Fe3CoRh4 (P4/mmm); r²SCAN; site magnetic moment (max.): 3.46 μB; saturation magnetisation μ_0M_s: 1.79 T; abs((N_↑ − N_↓)/(N_↑ + N_↓)) at E_F: 69 %; ferromagnetic stabilization energy relative to the lowest competing magnetic order: 98 meV per magnetic atom
Ni₈GaAl (R3̄m); r²SCAN; site magnetic moment (max.): 0.84 μB; saturation magnetisation μ_0M_s: 0.35 T; abs((N_↑ − N_↓)/(N_↑ + N_↓)) at E_F: 63 %; ferromagnetic stabilization energy relative to the lowest competing magnetic order: 5.5 meV per magnetic atom